DFT results

phonons at Γ and the response to a field (r2SCAN+rVV10) run on Ge₅Te₄Se in #160, temperature: 600, bands: hse06, carriers: electrons, doping: 19 finished: AMSET input static dielectric constant ε0 = 90.1, effective polar-optical-phonon (POP) energy = 20 meV
HSE run on BaIn₄Te₇ in #127 finished: calculated band-gap energy = 0.5 eV
r²SCAN run on MgHgAs₈ in #4 finished: B0 = 43 GPa
HSE run on AgPa₃N₄SeS in #160 finished: magnetic moment per atom = 0.0 μB per atom
r²SCAN run on Ba₃Sn₂SbO₉ in #164 finished: theoretical density = 6.98 g/cm^3, E_hull (compound itself excluded from the hull) = 33 meV per atom, atomisation energy per atom = 5.08 eV atom⁻¹, DOS at the Fermi level = 0.05 per eV per atom
r²SCAN run on CuAl2-type Ta₂Ni(310) surface, nonmagnetic calculation finished: surface energy γ = 3.0 J m-2
r2SCAN+rVV10 run on CsKPdP₂(110) surface in #63 finished: surface energy γ = 0.4 J m-2
r2SCAN+rVV10 run on TlYS₄(001) surface in #140 (remark: may be polar) finished: surface energy γ = 0.8 J m-2
GGA-PBEsol run on NiCuAl₂ in #123 finished: theoretical density = 5.97 g/cm^3, E_hull (compound itself excluded from the hull) = 17 meV per atom, DOS at the Fermi level = 0.23 per eV per atom
r²SCAN run on Y3Zr9Pt9Au3Sb14As2 in R3 finished: formation energy from the elements = -0.9 eV atom⁻¹
r2SCAN+U run on NiV₂O₆ in #15 (remark: without scattering by spins) finished: r2SCAN+U phonon thermal conductivity in the a direction at room temperature from Boltzmann transport theory = 2.85 W/mK, κ_lat,b (300 K, BTE, r²SCAN+U) = 3.06 W/mK, c-axis lattice thermal conductivity at room temperature from the Boltzmann transport equation with r2SCAN+U = 4.55 W/mK, largest eigenvalue of κ_lat (r2SCAN+U, phonon BTE, T = 300 K) = 4.56 W/mK, average κL at room temperature without isotope scattering (r2SCAN+U, phonon BTE) = 3.38 W/mK
GGA-PBEsol run on Ca₃YO₄(101) surface in #139 finished: E_vac − EF = 2.6 eV
r2SCAN+rVV10 run on Ba₃La₂Ge₂Se₄ in #166 finished: volume = 31 A^3/atom
r²SCAN run on zinc-blende CoSe finished: mean linear thermal expansion coefficient at room temperature within the full quasi-harmonic approximation (r2SCAN) = 6.6 ppm/°C, fraction of the positive contribution to thermal expansion canceled by modes with negative Grüneisen parameters at room temperature (r2SCAN) = 28 %, thermal pressure coefficient αK_T in the Dulong–Petit limit from r2SCAN = 1.24 MPa/K
r²SCAN run on Fe2ZnGa5 in P42/m finished: theoretical density = 6.94 g/cm^3, E_hull (compound itself excluded from the hull) = 31 meV per atom, atomisation energy per atom = 3.19 eV atom⁻¹
r²SCAN run on Cs₂LuGaO₄ in #9 finished: B0 = 30 GPa